Task: estimate the rev-vdW-DF2 result for the Mo_Rh substitutional defect in the outermost plane of the stepped Rh(211) facet.
Answer: height of Mo above the clean surface's top atoms -0.06 Å, displacement of Mo from the lattice site 0.08 Å, distance from Mo to the nearest Rh 2.49 Å, Bader charge of Mo 0.80 e and largest displacement of a host atom 0.11 Å

Task: estimate the r2SCAN result for an O atom (bonded to 2 In and 1 Zn; 3.63 Å from the defect) at an O vacancy (charge +2; the missing O was bonded to 2 In and 1 Ga; nearest metals Ga at 1.9 Å, In at 2.4 Å, In at 2.6 Å, Ga at 3.5 Å and Ga at 3.5 Å) in a-InGaZnO4 obtained at a quenching rate of 270 K ps⁻¹ (remark: such values missed their lab check; a learned potential made the glass).
Answer: quadrupole coupling C_Q of ¹⁷O 5.35 MHz and field-gradient asymmetry η 0.86

Task: estimate the PBEsol result for Ba-alloyed SrTiO3 perovskite with 3 Ba on the Sr sublattice per 4 formula units (lowest arrangement found, (110) film clamped to the lattice of SrRuO3, space group Pmm2, pseudocubic axes a ≤ b) (remark: the same calculation in PBEsol on the r2SCAN+rVV10 structure missed its lab check; for one orientation of the dopants).
Answer: optical permittivity along a 6.06, optical permittivity along b 6.06 and optical permittivity along c 6.41

Task: estimate the rev-vdW-DF2 result for Al(CH3)3* on Al/Ni-terminated NiAl(110) with Ni* preadsorbed at 22.4 nm⁻² (0.94 nm² cell) (remark: the surface itself rearranges; the program warned about an electronic state; the layer rearranges into a higher form than its reference, and a lower one may exist; an adsorbed state may be short-lived).
Answer: shortest bond from adsorbate Al to surface Ni 2.42 Å, shortest bond from adsorbate C to surface Ni 1.97 Å, shortest bond from adsorbate H to surface Ni 1.82 Å and longest Al-C bond length within the adsorbate 2.31 Å

Q: What does PBE0-D4//rev-vdW-DF2 give for Al2Br6 as a crystalline solid (molecular crystal, space group P21/c, 2 formula units per primitive cell) (remark: the same calculation in rev-vdW-DF2 missed its lab check on differences between like compounds; melting and decomposition are ignored; a very soft mode may overstate the entropy and pressure)?
A: The log10 of the vapor pressure in Pa (25 °C) is -2.1, the log10 of the vapor pressure in Pa (50 °C) is -0.7, the log10 of the vapor pressure in Pa (100 °C) is 1.4, the log10 of the vapor pressure in Pa (150 °C) is 3.0 and the sublimation temperature at a vapor pressure of 1 Torr is 394 K.

Task: estimate the PW6B95-D3(BJ)//ωB97X-D3(BJ) result for the gas-phase reaction Si(CH3)2(N(CH3)2)2 + C6H5OH → Si(CH3)2(OC6H5)(N(CH3)2) + HN(CH3)2 (second reactant: a molecular model of a phenolic hydroxyl; surface modeled: an oxidised carbon mask, or a resist) (remark: not checked against measurements; part of the path wasn't followed, so the barrier may be higher).
Answer: activation enthalpy at 298 K (from separated reactants, singlet path) 45.3 kJ/mol

Task: estimate the r2SCAN result for a pair made of a vacant Si site and N replacing C in 4H-SiC in P63mc, hexagonal (4H polytype, charge -2, C1 but nearly Cs symmetry).
Answer: mean distance from N to 3 Si neighbours (for the defect's N) 1.765 Å and net spin moment 1 μB

Task: estimate the r2SCAN result for an O atom (neighbours Zn at 2.07 Å (which has 4 O), In at 2.10 Å (5 O), In at 2.11 Å (5 O), In at 2.40 Å (6 O); 3.09 Å from the defect) at an O vacancy (charge +1; the missing O was bonded to 3 In and 1 Zn; nearest metals In at 2.1 Å, Zn at 2.2 Å, In at 2.2 Å, In at 2.6 Å and Ga at 3.3 Å) in amorphous In-Ga-Zn-O (In:Ga:Zn = 2:1:1) (remark: a learned potential made the glass; it may ionize in a larger cell; this form is never the stable one in HSE06).
Answer: net s spin on the atom (in its PAW sphere) 0.006 electrons and net p spin on the atom (in its PAW sphere) 0.038 electrons

Q: What does RPBE//r²SCAN+rVV10 give for the ligand transfer F* + Hhfac → hfac* + HF, which hands hfac to a top Zn atom (originally bonded to 5 F) on ZnF2(110) surface (1.65 nm² cell) (remark: not checked against measurements; the product has a lower form)?
A: The reaction energy (from the separated reactants to the separated products) is 1.02 eV.

Task: estimate the r²SCAN-D4/SMD//B3LYP-D4 result for the aqueous oxidation of the Ge-Ge bond of GeH2(OH)-GeH3 (a cluster model of germanium) by H2O2 (3 further explicit waters, etchant at 1 mol/L, an alternative to the lowest path found, one-step oxidation) (remark: this method missed its lab check; ωB97M-V's barriers for Ge and SiGe are far above those from measured etch rates).
Answer: Gibbs energy barrier at 25 °C (largest rise from the reactants or any minimum reached first) 98.7 kJ/mol

Q: What does optB88-vdW//r²SCAN+rVV10 give for the reaction N-H* + Mo(NtBu)2(NMe2)2 → N-Mo(NtBu)2(NMe2)* + HNMe2 (Mo(NtBu)2(NMe2)2 = bis(tert-butylimido)bis(dimethylamido)molybdenum) at a full inhibitor layer of acetylacetone (enol) (bound by Hacac + NH2* → C5H7O2* + NH3; 3.4 per nm²), less one molecule per cell, on amorphous Si3N4 with surface densities of 4.3 NH2 and 4.3 NH per nm² (1.16 nm² cell) (remark: not checked against measurements; its edge-sharing tetrahedra may be unusually reactive; one patch of a glass that a learned potential made; the slab has a lower form)?
A: The reaction energy (from the separated reactants to the adsorbed products) is 1.63 eV and the reaction energy (from the separated reactants to the separated products) is 1.18 eV.

Task: estimate the r²SCAN on PBEsol geometries result for a-Ta45Si30N25 (melt-quenched) (remark: a learned potential made the glass).
Answer: density of states at the Fermi level 0.37 states/(eV atom)

Task: estimate the r²SCAN + dilute-defect thermodynamics with r²SCAN vibrations result for an Al antisite on the Pt site in Al2Pt in Fm-3m, cubic (remark: not checked against measurements).
Answer: log10 of the equilibrium concentration per lattice site at 400 °C (stoichiometric crystal) -10.9, log10 of the equilibrium concentration per lattice site at 400 °C (0.2 at.% excess Al) -4.4 and log10 of the equilibrium concentration per lattice site at 400 °C (0.2 at.% excess Pt) -14.1

Q: What does HSE06 on r²SCAN geometries give for an O atom (bonded to 2 Ga and 1 Zn; 2.78 Å from the defect) at interstitial H (charge -1; as H on metal; nearest metals Ga at 1.6 Å, In at 2.4 Å, Zn at 2.9 Å, Ga at 2.9 Å and Ga at 3.0 Å) in amorphous In-Ga-Zn-O (In:Ga:Zn = 1:3:6) (remark: such values missed their lab check; a learned potential made the glass; usually not the lowest form at this charge)?
A: The quadrupole coupling C_Q of ¹⁷O is 5.58 MHz.

Task: estimate the HSE06//r²SCAN+rVV10 result for a single Mn adatom on Si(100)-(2×1), with one Cl on each dimer atom (remark: the same calculation in r2SCAN+rVV10 missed its lab check on barriers; the adatom is metastable, as it's lower once it enters or rearranges the surface; it may sink or react before it hops; may depend on the cell and k-mesh; assumes that the spin changes freely along the path).
Answer: hopping diffusion barrier in the easiest direction 0.670 eV

Q: What does r²SCAN on r²SCAN+rVV10 geometries give for 2H-MoSe2:Br (P63/mmc, 6.25% Se-site substitution, [Br] = 2.0×10²¹ cm⁻³) (bulk layered crystal, periodic array of neutral dopants, at the undoped r2SCAN+rVV10 lattice, no spin-orbit coupling) (remark: not checked against measurements)?
A: The shift of the valence band edge on doping (aligned at the host's cores) is -0.058 eV, the spectral weight kept by the valence band edge is 97 %, the share of the valence band edge on Br is 0.4 %, the spin splitting of the valence band edge (minority minus majority) is 0.062 eV, the shift of the conduction band edge on doping (aligned at the host's cores) is -0.168 eV and the spectral weight kept by the conduction band edge is 78 %.